| Crystal | Theory | Result |
|---|---|---|
| C on S's site in free-standing monolayer MoS2 (2H) under 4% biaxial tension | dielectric-dependent range-separated hybrid r2SCAN | most stable charge with Fermi level in mid gap 0.00 e; highest stable charge 0.00 e; lowest stable charge -1 e |
| Ni-for-Pt substitution with an adjacent Se vacancy in isolated monolayer 1T-PtSe2 | rev-vdW-DF2 | most stable charge with Fermi level in mid gap 0.00 e |